Calculated properties

a-InGaZnO4, O atom (bonded to 1 In, 1 Ga and 1 Zn; to 1 In, 1 Ga and 2 Zn without the defect; 2.68 Å from the defect) at an O vacancy (charge +2; the missing O was bonded to 3 In and 1 Ga; nearest metals Ga at 2.1 Å, In at 2.3 Å, In at 2.4 Å, In at 2.5 Å and Zn at 3.1 Å); r2SCAN (remark: not checked against measurements; a learned potential made the glass; includes a lasting rearrangement of the glass; without the cell's charged background, about 0.2 eV higher per unit of positive charge; with the core hole its sign may differ); O 1s XPS binding energy shift (initial-state approximation) referenced to the mean of all O sites in the defect-free film: -0.04 eV; defect-induced initial-state shift in the O 1s binding energy of the same atom: -0.27 eV